Calculated properties

compound, system, functional, remark, result
HfO2/Si(001) interface, O atom (bonded to 1 Si at 1.64 Å and 1 Hf at 2.02 Å with an angle of 140°; 4.0 Å from the defect's centre; 0.8 Å into the amorphous HfO2 from the interface) at a Si dangling bond (backed by three Si) with N in place of the Si (charge 0; 1.2 Å into the Si from the interface) in a stack, r2SCAN ΔSCF on HSE06 geometries, atoms' shifts narrowly missed their lab check; one small model of the interface, O 1s CLS vs. mean BE inside defect-free a-HfO2 0.33 eV
amorphous phase of In-Ga-Zn-O with 1:1:4 cation stoichiometry, O atom (of those within 4 Å) whose 1s level changes most at an O vacancy holding one H (charge -1; with two electrons trapped on metals), LAK ΔSCF on r2SCAN geometries, "not checked against measurements; a learned potential made the glass; without the cell's charged background, about 0.2 eV higher per unit of positive charge; most sites may ionize in a larger cell; some sites include a lasting rearrangement of the glass; most sites are probably less stable than at charge +1", "mean O 1s core-level binding-energy shift over 22 sites (relative to the O mean in the defect-free film) -0.41 eV; O 1s core-level binding energy shift relative to the O average in the defect-free film (minimum over 22 sites) -1.47 eV; highest of 22 site-resolved oxygen 1s binding-energy shifts, with the oxygen mean in the defect-free film taken as zero 0.67 eV; O 1s XPS binding-energy shift from the element's average in the defect-free film (mean over the 3 sites with a bonding environment of 1 In, 1 Ga and 2 Zn) -0.08 eV; mean core-level binding-energy shift ΔEB of O 1s (4 sites bonded to 1 In and 3 Zn, zero at the O average of the defect-free film) -1.05 eV"
amorphous Al2O3 sandwiched between Mo(110) electrodes with 6.2 additional O atoms/nm², O atom (bonded to 3 Al at 1.76 to 2.01 Å; 3.5 Å from the defect's centre; 3.5 Å into the amorphous Al2O3 from the electrode's outer plane) at La on Al's site (2.4 Å into the amorphous Al2O3 from the electrode's outer plane) in a stack, PBEsol ΔSCF on r2SCAN geometries, "atoms' shifts narrowly missed their lab check; one small model of the interface; the stack has a lower, rebuilt form; the shift's zero is unsure by a few tenths of an eV", "O 1s BE shift (reference: mean peak position in defect-free amorphous Al2O3, 3–5.5 Å from the metal) -0.06 eV; initial-state component of the O 1s CLS vs. the mean line in defect-free a-Al2O3 at 3–5.5 Å from the metal 0.05 eV; final-state (screening) contribution to the O 1s binding-energy shift with respect to the mean peak position 3–5.5 Å from the metal in amorphous Al2O3 without the defect -0.11 eV"
amorphous form of Ga2O3, "O atom (neighbours Ga at 1.83 Å (which has 4 O), Ga at 1.93 Å (5 O), Ga at 1.97 Å (4 O); 3.03 Å from the defect) at an O vacancy (charge 0; the missing O was bonded to 3 Ga; nearest metals Ga at 1.4 Å, Ga at 1.7 Å, Ga at 2.3 Å, Ga at 3.3 Å and Ga at 3.4 Å)", LAK ΔSCF on r2SCAN geometries, not checked against measurements; a learned potential made the glass; includes a lasting rearrangement of the glass, XPS chemical shift ΔEb of the O 1s level relative to its mean in the defect-free film -0.54 eV
a-GaZnO (Ga:Zn = 1:5), "O atom (of a hydroxyl; neighbours Zn at 1.95 Å (which has 4 O), Zn at 2.00 Å (4 O); H at 0.983 Å; 0.98 Å from the defect) at interstitial H (charge +1; as a hydroxyl; nearest metals Zn at 2.4 Å, Zn at 2.6 Å, Zn at 3.1 Å, Ga at 3.1 Å and Zn at 3.1 Å)", LAK ΔSCF on r2SCAN geometries, "a learned potential made the glass; without the cell's charged background, about 0.2 eV higher per unit of positive charge", XPS chemical shift ΔEb of the O 1s level relative to its mean in the defect-free film 1.50 eV
a-InZnO (In:Zn = 1:1), "O atom (neighbours In at 2.03 Å (which has 5 O), In at 2.12 Å (5 O), In at 2.20 Å (6 O); 2.98 Å from the defect) at interstitial H (charge -1; as H on metal; nearest metals In at 1.8 Å, Zn at 2.6 Å, In at 3.1 Å, Zn at 3.1 Å and Zn at 3.1 Å)", LAK ΔSCF on r2SCAN geometries, "not checked against measurements; a learned potential made the glass; usually not the lowest form at this charge; without the cell's charged background, about 0.2 eV higher per unit of positive charge", XPS chemical shift ΔEb of the O 1s level relative to its mean in the defect-free film -0.59 eV
amorphous Al2O3 on amorphous InGaZnO4, O atom (bonded to 3 Al at 1.73 to 1.94 Å; 2.5 Å from the defect's centre; 5.1 Å into the amorphous Al2O3 from the interface) at an O vacancy (charge +2; 5.1 Å into the amorphous Al2O3 from the interface) in a stack, r2SCAN ΔSCF on HSE06 geometries, atoms' shifts narrowly missed their lab check; one small model of the interface; includes a wider rearrangement of the stack, O 1s CLS vs. mean BE inside defect-free a-Al2O3 0.35 eV
SiO2/4H-SiC stack with (0001) and (000-1) interfaces, O atom (bonded to 2 Si at 1.61 to 1.62 Å with an angle of 157°; 3.3 Å from the defect's centre; 2.2 Å into the amorphous SiO2 from the interface at the C face (000-1) of 4H-SiC) at a C dangling bond (backed by three Si) with added Cl (charge 0; 0.1 Å into the 4H-SiC from the interface at the C face (000-1) of 4H-SiC) in a stack, r2SCAN ΔSCF on HSE06 geometries, atoms' shifts narrowly missed their lab check; one small model of the interface, O 1s CLS vs. mean BE inside defect-free a-SiO2 -0.48 eV
a-GaZnO (Ga:Zn = 2:1), "O atom (neighbours Ga at 1.85 Å (which has 3 O), Ga at 1.92 Å (5 O), Ga at 1.99 Å (5 O); 3.5 Å from the defect) at an O vacancy holding one H (charge -1; as H on metal; the missing O was bonded to 2 Ga and 2 Zn; nearest metals Ga at 1.8 Å, Zn at 2.1 Å, Zn at 2.1 Å, Ga at 2.4 Å and Ga at 3.3 Å)", r2SCAN ΔSCF, "not checked against measurements; a learned potential made the glass; metals trap two of the electrons; includes a lasting rearrangement of the glass; without the cell's charged background, about 0.2 eV higher per unit of positive charge", XPS chemical shift ΔEb of the O 1s level relative to its mean in the defect-free film -0.80 eV
amorphous phase of In-Ga-Zn-O with 10:1:1 cation stoichiometry, "O atom (neighbours Zn at 1.95 Å (which has 4 O), In at 2.18 Å (5 O), In at 2.20 Å (4 O), In at 2.20 Å (5 O); 2.47 Å from the defect) at interstitial H (charge -1; as H on metal; nearest metals In at 1.9 Å, In at 2.0 Å, Zn at 2.5 Å, In at 3.0 Å and In at 3.6 Å)", r2SCAN ΔSCF, "not checked against measurements; a learned potential made the glass; usually not the lowest form at this charge; without the cell's charged background, about 0.2 eV higher per unit of positive charge", XPS chemical shift ΔEb of the O 1s level relative to its mean in the defect-free film -0.24 eV
anatase TiO2(001) hydroxylated to 4.7 terminal OH groups/nm², "O atom (bonded to H and C; donating an H bond to O) of intact adsorbed EtCOOH, adsorbate coverage of 0.78 per nm²", r2SCAN ΔSCF on r2SCAN+rVV10 geometries, not checked against measurements; the real surface's full reconstruction is left out, core-level O 1s binding-energy shift (relative to O bonded to H and C in gaseous EtCOOH) -1.52 eV; initial-state part of the O 1s shift (relative to O bonded to H and C in gaseous EtCOOH) 0.36 eV; final-state (screening) part of the O 1s shift (relative to O bonded to H and C in gaseous EtCOOH) -1.88 eV
metal-insulator-metal stack of amorphous HfO2 and amorphous SiO2 with TiN(001) electrodes (oxygen excess of 1.7 nm⁻²), added O atom (bonded to 5 Ti at 2.08 to 2.24 Å; in the electrode's outer plane against the amorphous HfO2) at O on N's site (in the electrode's outer plane against the amorphous HfO2) in a stack, r2SCAN ΔSCF, "atoms' shifts narrowly missed their lab check; one small model of the interface; the stack has a lower, rebuilt form; the shift's zero is unsure by a few tenths of an eV", "O 1s BE shift (reference: mean peak position in defect-free amorphous HfO2, 3–5.5 Å from the metal) -0.60 eV"
A-lanthanum(III) oxide, "Sr–Al complex (SrLa–AlLa), charge -1, atom: O with 1 Al at 1.79 Å, 2 La at 2.49 to 2.50 Å and 1 Sr at 2.79 Å, 1.8 Å from the defect", HSE06 ΔSCF on r2SCAN geometries, such values missed their lab check, O 1s XPS chemical shift vs. the equivalent site in the defect-free crystal 0.17 eV; ΔEB(O 1s) relative to the perfect-crystal O site average 0.30 eV
bare a-Al2O3 surface, "O atom (bonded to C) of intact adsorbed CO, adsorbate coverage of 0.90 per nm²", PBEsol ΔSCF on r2SCAN+rVV10 geometries, "not checked against measurements; one small patch, and a learned potential made the glass; less sure, as electrons probably drifted into a level that the hole pulls down", "EB(O 1s) − EB(O 1s, O bonded to C in CO gas) -1.33 eV"
"hydroxylated monoclinic HfO2(-111) surface (2.3 terminal OH/nm², 2.3 bridging OH/nm²)", "O atom (in C2H6GaO; bonded to H and Ga, and to Hf of the surface) of the adsorbed product of the step O-GaEt2* + H2O → O-GaEt(OH)* + C2H6 (earlier: GaEt3 binds at O-H and loses Et as C2H6), adsorbate coverage of 0.76 per nm²", r2SCAN ΔSCF on r2SCAN+rVV10 geometries, not checked against measurements; the product may have lower forms, ΔEB(O 1s) relative to O bound to 2 H in H2O(g) -2.72 eV; initial-state contribution to the O 1s core-level shift relative to O bonded to 2 H in gas-phase H2O 0.42 eV; final-state effect on the O 1s core-electron binding energy shift from O bonded to 2 H in gaseous H2O -3.14 eV
amorphous phase of In-Ga-Zn-O with 3:1:1 cation stoichiometry, "O atom (neighbours Ga at 1.82 Å (which has 5 O), Ga at 1.85 Å (4 O), In at 2.47 Å (6 O); 2.35 Å from the defect) at an O vacancy with one H 2.8 Å away (charge -1; as H on metal; the missing O was bonded to 3 In; the metals nearest to the vacant site are In at 1.6 Å, In at 1.8 Å, In at 2.3 Å, In at 3.2 Å and Ga at 3.6 Å)", LAK ΔSCF on r2SCAN geometries, "not checked against measurements; a learned potential made the glass; it may ionize in a larger cell; metals trap two of the electrons, and in HSE06 such forms are almost never as stable as charge +1; without the cell's charged background, about 0.2 eV higher per unit of positive charge", XPS chemical shift ΔEb of the O 1s level relative to its mean in the defect-free film -0.12 eV
a-InGaO (In:Ga = 1:2), "O atom (neighbours Ga at 1.89 Å (which has 5 O), Ga at 1.91 Å (5 O), In at 2.11 Å (5 O)), no defects, quench #5", HSE06 ΔSCF on r2SCAN geometries, not checked against measurements; a learned potential made the glass, XPS chemical shift ΔEb of the O 1s level relative to its mean in the defect-free film -0.14 eV
a-Al2O3/a-SiO2 stack, O atom (bonded to 3 Al at 1.81 to 1.88 Å; 1.8 Å from the defect's centre; 3.6 Å into the amorphous Al2O3 from the interface) at an O vacancy (charge +2; 5.2 Å into the amorphous Al2O3 from the interface) in a stack, HSE06 ΔSCF, atoms' shifts narrowly missed their lab check; one small model of the interface; includes a wider rearrangement of the stack, O 1s chemical shift relative to the same atom in the absence of the defect 0.95 eV
cation-terminated In0.5Ga0.5As(001)/Al2O3 heterostructure, O atom (bonded to 3 Al at 1.77 to 1.80 Å; 2.3 Å from the defect's centre; 2.7 Å into the amorphous Al2O3 from the interface) at an O vacancy (charge 0; 1.7 Å into the amorphous Al2O3 from the interface) in a stack, PBEsol ΔSCF on HSE06 geometries, atoms' shifts narrowly missed their lab check; one small model of the interface; the alloy is an ordered stand-in; includes a wider rearrangement of the stack; its carriers may lie in a trap of the stack's own, "O 1s chemical shift relative to the same atom in the absence of the defect 1.45 eV; O 1s core-level shift in the initial-state approximation, with respect to the same atom in the absence of the defect 1.41 eV; ΔEB^final(O 1s), screening term only, vs. the same atom without the defect 0.04 eV"
HfO2/SiO2/Si0.75Ge0.25(001) (channel strained to Si), O atom (bonded to 2 Si at 1.61 to 1.62 Å with an angle of 142°; 4.8 Å from the defect's centre; 1.1 Å into the amorphous SiO2 from the Si0.75Ge0.25/SiO2 interface at the channel's upper face) at a Si vacancy with added 3 H (charge +1; 2.9 Å into the Si0.75Ge0.25 from the Si0.75Ge0.25/SiO2 interface at the channel's upper face) in a stack, r2SCAN ΔSCF on HSE06 geometries, atoms' shifts narrowly missed their lab check; one small model of the interface; the alloy is an ordered stand-in, O 1s binding energy shift with respect to the average peak position within the amorphous SiO2 on top of the channel without the defect -0.48 eV
amorphous SiO2 on amorphous InGaZnO4, O atom (bonded to 1 H at 0.96 Å and 2 In at 2.10 to 2.19 Å; bonded to the added H; 4.0 Å into the amorphous InGaZnO4 from the interface) at an O vacancy with added 2 H (charge +4; 6.0 Å into the amorphous InGaZnO4 from the interface) in a stack, r2SCAN ΔSCF on HSE06 geometries, atoms' shifts narrowly missed their lab check; one small model of the interface; includes a wider rearrangement of the stack; an unsure alignment; the passivant doesn't stay bonded at the defect, O 1s CLS vs. mean BE inside defect-free a-InGaZnO4 2.03 eV
Al2O3/GaN(0001) interface, O atom (bonded to 3 Al at 1.73 to 1.86 Å; 2.4 Å from the defect's centre; 3.4 Å into the amorphous Al2O3 from the interface at the N face (000-1) of GaN) at interstitial H (charge -1; 5.2 Å into the amorphous Al2O3 from the interface at the Ga face (0001) of GaN) in a stack, PBEsol ΔSCF on HSE06 geometries, atoms' shifts narrowly missed their lab check; one small model of the interface; the glass has partly ordered; atoms move off their sites, "O 1s CLS vs. mean BE inside defect-free a-Al2O3 -1.73 eV; initial-state contribution to the O 1s core-level shift relative to the mean line position inside defect-free amorphous Al2O3 -1.71 eV; O 1s binding energy shift arising from final-state effects, relative to the average line inside the amorphous Al2O3 in the absence of the defect -0.02 eV"
SiO2 on Si0.75Ge0.25(110) biaxially strained to the Si lattice constant, "O atom (bonded to 2 Si at 1.62 Å with an angle of 132°; 3.3 Å from the defect's centre; 2.4 Å into the amorphous SiO2 from the interface) at a Si dangling bond (backed by three Si, a centre of the Pb family) with added F (charge 0; 0.1 Å into the Si0.75Ge0.25 from the interface) in a stack", PBEsol ΔSCF on HSE06 geometries, atoms' shifts narrowly missed their lab check; one small model of the interface, "O 1s CLS vs. mean BE inside defect-free a-SiO2 -0.36 eV; initial-state contribution to the O 1s core-level shift relative to the mean line position inside defect-free amorphous SiO2 -0.11 eV; O 1s binding energy shift arising from final-state effects, relative to the average line inside the amorphous SiO2 in the absence of the defect -0.25 eV"
amorphous In-Ga-Zn oxide (In:Ga:Zn = 3:2:1), "O atom (neighbours Ga at 1.87 Å (which has 5 O), In at 2.22 Å (6 O), In at 2.24 Å (5 O), In at 2.28 Å (5 O); 2.54 Å from the defect) at interstitial H (charge -1; as H on metal; nearest metals In at 1.8 Å, Ga at 2.4 Å, Ga at 2.9 Å, In at 2.9 Å and Zn at 3.0 Å)", LAK ΔSCF on r2SCAN geometries, "not checked against measurements; a learned potential made the glass; usually not the lowest form at this charge; without the cell's charged background, about 0.2 eV higher per unit of positive charge", XPS chemical shift ΔEb of the O 1s level relative to its mean in the defect-free film 0.19 eV